Calculated properties

| crystal | system | functional | remark | result |
|---|---|---|---|---|
| 2H-aluminum nitride | B substitutional on Al adjacent to the N self-interstitial (B_Al–N_i), charge +1, spin 1, about Cs symmetry, nucleus: Al with 4 N at 1.84 to 2.02 Å, 2.02 Å from the atom with the most spin | DD-PBE0 on HSE06 geometries | the ground state is unsure | quadrupole coupling eQVzz/h of ²⁷Al 19.0 MHz; net spin on the atom (in its Voronoi cell) 0.021 electrons |
| the reaction BF3* → BF2* + F* on Ir(100) | - | optB88-vdW//rev-vdW-DF2 | not checked against measurements | reaction energy (each species adsorbed separately) 0.49 eV |